Computed values

LAK on r2SCAN geometries gives an O atom (bonded to 4 In at 2.10 to 2.43 Å) in a-InZnO (In:Zn = 5:1) (non-defective cell, melt-quench realization 3) (remark: such values missed their lab check; a learned potential made the glass) a ¹⁷O NMR quadrupolar coupling parameter C_Q of 4.59 MHz.

LAK on r2SCAN geometries gives an O atom (bonded to 3 Ga; 2.73 Å from the defect) at an O vacancy holding one H (charge +1; as H on metal; the missing O was bonded to 3 Ga; nearest metals Ga at 1.7 Å, Ga at 2.1 Å, Ga at 3.0 Å, Ga at 3.0 Å and Zn at 3.1 Å) in a-GaZnO (Ga:Zn = 2:1) (remark: such values missed their lab check; a learned potential made the glass) a ¹⁷O NMR quadrupolar coupling parameter C_Q of 5.44 MHz.

DFT (r2SCAN) predicts that an O atom (bonded to 2 Ga and 1 Zn; 3.10 Å from the defect) at an O vacancy with one H 3.0 Å away (charge -1; as H on metal; the missing O was bonded to 2 Ga and 1 Zn; the metals nearest to the vacant site are Zn at 1.8 Å, In at 2.0 Å, In at 2.5 Å, Ga at 3.3 Å and Ga at 3.5 Å) in amorphous InGaZnO_x (In/Ga/Zn molar ratio 2/3/1) (remark: such values missed their lab check; a learned potential made the glass; metals trap two of the electrons, and in HSE06 such forms are almost never as stable as charge +1; includes a lasting rearrangement of the glass) has a ¹⁷O NMR quadrupolar coupling parameter C_Q of 5.47 MHz and a η_Q of 0.53.

LAK on r2SCAN geometries gives an O atom (bonded to 3 In and 1 Zn at 2.10 to 2.20 Å) in amorphous InGaZnO_x (In/Ga/Zn molar ratio 10/1/1) (non-defective cell, melt-quench realization 7) (remark: such values missed their lab check; a learned potential made the glass) a ¹⁷O NMR quadrupolar coupling parameter C_Q of 3.10 MHz.